Simulation summary

compound	case	theory	remark	result
amorphous gallium zinc oxide with an atomic Ga:Zn ratio of 1:1	Ga atom (bonded to 5 O; 3.25 Å from the defect) at interstitial H (charge -1; as H on metal; nearest metals Zn at 1.7 Å, Zn at 1.8 Å, Ga at 2.5 Å, Zn at 3.1 Å and Ga at 3.3 Å)	LAK on r²SCAN geometries	such values missed their lab check; a learned potential made the glass; usually not the lowest form at this charge	quadrupole coupling C_Q of ⁷¹Ga -13.2 MHz
amorphous InGaZnO4 of low density (4.75 g/cm³)	Ga atom (bonded to 4 O; 3.36 Å from the defect) at interstitial H (charge -1; as H on metal; nearest metals Zn at 1.6 Å, In at 2.1 Å, Zn at 2.1 Å, Ga at 3.0 Å and In at 3.2 Å)	HSE06 on r²SCAN geometries	such values missed their lab check; a learned potential made the glass; usually not the lowest form at this charge; the sign means little, as η is near 1	quadrupole coupling C_Q of ⁷¹Ga 24.7 MHz
amorphous gallium zinc oxide with an atomic Ga:Zn ratio of 5:1	Ga atom (bonded to 4 O at 1.82 to 1.97 Å), defect-free, quenched sample 1	HSE06 on r²SCAN geometries	such values missed their lab check; a learned potential made the glass	quadrupole coupling C_Q of ⁷¹Ga 22.1 MHz
amorphous InGaZnO_x (In/Ga/Zn molar ratio 1/3/2)	Ga atom (bonded to 4 O; 3.64 Å from the defect) at interstitial H (charge +1; as a hydroxyl; nearest metals Ga at 2.3 Å, Zn at 2.4 Å, Zn at 2.7 Å, Zn at 2.7 Å and Ga at 3.2 Å)	LAK on r²SCAN geometries	such values missed their lab check; a learned potential made the glass	quadrupole coupling C_Q of ⁷¹Ga 20.9 MHz
amorphous InGaZnO_x (In/Ga/Zn molar ratio 2/2/1)	Ga atom (bonded to 4 O at 1.83 to 1.88 Å), defect-free, quenched sample 5	r²SCAN	such values missed their lab check; a learned potential made the glass	quadrupole coupling C_Q of ⁷¹Ga 19.4 MHz; field-gradient asymmetry η 0.38
amorphous InGaZnO_x (In/Ga/Zn molar ratio 4/2/3)	Ga atom (bonded to 4 O; 3.99 Å from the defect) at an O vacancy holding one H (charge +1; as H on metal; the missing O was bonded to 3 In; nearest metals In at 2.0 Å, In at 2.2 Å, In at 2.2 Å, Ga at 3.0 Å and Zn at 3.1 Å)	HSE06 on r²SCAN geometries	such values missed their lab check; a learned potential made the glass	quadrupole coupling C_Q of ⁷¹Ga 24.5 MHz
amorphous InGaZnO_x (In/Ga/Zn molar ratio 2/3/1)	Ga atom (neighbours O at 1.92, 1.97, 2.00, 2.00 and 2.05 Å; H at 1.78 Å; nearest metal In at 3.01 Å; 1.78 Å from the defect) at interstitial H (charge -1; as H on metal; nearest metals Ga at 1.8 Å, In at 2.0 Å, Ga at 2.8 Å, Ga at 3.0 Å and Ga at 3.2 Å)	r²SCAN	such values missed their lab check; a learned potential made the glass; usually not the lowest form at this charge	quadrupole coupling C_Q of ⁷¹Ga -10.0 MHz; field-gradient asymmetry η 0.39
amorphous InGaZnO_x (In/Ga/Zn molar ratio 1/1/2)	Ga atom (bonded to 4 O at 1.80 to 1.88 Å), defect-free, quenched sample 4	LAK on r²SCAN geometries	such values missed their lab check; a learned potential made the glass	quadrupole coupling C_Q of ⁷¹Ga -13.7 MHz